First-principles data

ZnAgZr [P6_3/mmc, #194], (10-12)-oriented surface
functional: RPBE
remark: on (10−12), next to Zr
RPBE energy barrier for O2 dissociation from the molecularly adsorbed state: 0.11 eV

CuAu-I-type PdMn, (101)-oriented surface
functional: RPBE
remark: on (101), next to Mn and Pd
RPBE energy barrier for O2 dissociation from the molecularly adsorbed state: 0.122 eV
RPBE dissociative adsorption energy of O2 (adjacent fragments): -2.39 eV
RPBE transition-state energy for O2 dissociation: -1.23 eV

AlAu3Pd4 [C2/m, #12], (112)-oriented surface
functional: RPBE
remark: on (112), next to Al and Pd
RPBE energy barrier for O2 dissociation from the molecularly adsorbed state: 0.063 eV
RPBE dissociative adsorption energy of O2 (adjacent fragments): -2.68 eV